Computed values

Calculations on the reaction N-H* + Ru(tmm)(CO)3 → N-Ru(CO)3(tmm·H)* (Ru(tmm)(CO)3 = tricarbonyl(trimethylenemethane)ruthenium) at a full inhibitor layer of CF3COOH (bound by CF3COOH + NH2* → C2O2F3* + NH3; 3.4 per nm²), less one molecule per cell, on amorphous Si3N4 surface with 4.3 NH2 nm⁻² and 4.3 NH nm⁻² (simulation cell cross-section 1.16 nm²) with HSE06-D3(BJ)//r²SCAN+rVV10 (remark: not checked against measurements; from a constrained structure, not a true saddle; its edge-sharing tetrahedra may be unusually reactive; one patch of a glass that a learned potential made; the slab has a lower form; the true top may be higher) yield a transition-state energy (relative to the separated reactants) of 0.60 eV, an activation barrier (from the adsorbed state) of 1.27 eV and a shift of the transition-state energy by the inhibitor (inhibited less uninhibited surface, each at its best site) of 0.25 eV. Calculations on the reaction [C6H6N]* + Mo(C6H6)2 → [C6H6N]Mo(C6H6)* + C6H6 at a full inhibitor layer of aniline (bound by aniline + OH* → C6H6N* + H2O; 4.5 per nm²) on amorphous Al2O3 with 7.2 OH/nm² (simulation cell cross-section 1.11 nm²) with rev-vdW-DF2//r²SCAN+rVV10 (remark: not checked against measurements; a higher saddle may lie on the way; a structure isn't fully relaxed; from a constrained structure, not a true saddle; one patch of a glass that a learned potential made; the slab has a lower form) yield a transition-state energy (relative to the separated reactants) of 5.09 eV. Calculations on the reaction MoO2Cl2 → MoO2Cl2* (in which the surface's O-Si bond parts) at a full inhibitor layer of butanethiol (bound by BuSH → C4H9S* + H*; 0.7 per nm²) on dehydrated a-SiO2 (1.4 free OH nm⁻², strained and exposed Si) (simulation cell cross-section 1.45 nm²) with rev-vdW-DF2//r²SCAN+rVV10 (remark: not checked against measurements; an unconfirmed saddle; one patch of a glass that a learned potential made; the slab has a lower form) yield a transition-state energy (relative to the separated reactants) of -0.41 eV and an activation barrier (from the adsorbed state) of 0.12 eV. Calculations on the reaction Hf(NEtMe)4 → Hf(NEtMe)3* + NEtMe* (Hf(NEtMe)4 = tetrakis(ethylmethylamido)hafnium) at a full inhibitor layer of 3-hexyne (bound by hexyne → C6H9* + ½ H2; 3.4 per nm²), less one molecule per cell, on W(110) (clean surface) (simulation cell cross-section 1.48 nm²) with optB88-vdW//r²SCAN+rVV10 (remark: not checked against measurements; from a constrained structure, not a true saddle) yield a transition-state energy (relative to the separated reactants) of 4.07 eV, an activation barrier (from the adsorbed state) of 5.30 eV and a shift of the transition-state energy by the inhibitor (inhibited less uninhibited surface, each at its best site) of 6.75 eV. With optB88-vdW//r²SCAN+rVV10, we obtain for the reaction Ru(dmpd)2 → C14H21Ru* + H* (by C-H scission; Ru(dmpd)2 = bis(2,4-dimethylpentadienyl)ruthenium) at a full inhibitor layer of aniline (bound by aniline → C6H6N* + ½ H2; 1.9 per nm²) on bare Ru(0001) (1.57 nm² cell) (remark: not checked against measurements) a transition-state energy (relative to the separated reactants) of 0.16 eV, an activation barrier (from the adsorbed state) of 1.34 eV, a shift of the transition-state energy by the inhibitor (inhibited less uninhibited surface, each at its best site) of 2.77 eV and a reaction energy (from the separated reactants to the adsorbed products) of -0.66 eV. Calculations on the reaction O-H* + Hf(OtBu)4 → O-Hf(OtBu)3* + tBuOH (Hf(OtBu)4 = tetrakis(tert-butoxo)hafnium) at a full inhibitor layer of (dimethylamino)trimethylsilane (bound by SiMe3(NMe2) + H* → SiC3H9* + C2H7N; 2.5 per nm²) on amorphous HfO2 with 6.7 OH/nm² (simulation cell cross-section 1.19 nm²) with ωB97M-V//r²SCAN+rVV10 (remark: not checked against measurements; a surface atom is drawn up, over an unknown barrier; one patch of a glass that a learned potential made; the top may be a constrained point on the way into the layer) yield a transition-state energy (relative to the separated reactants) of 0.21 eV and a shift of the transition-state energy by the inhibitor (inhibited less uninhibited surface, each at its best site) of 2.33 eV.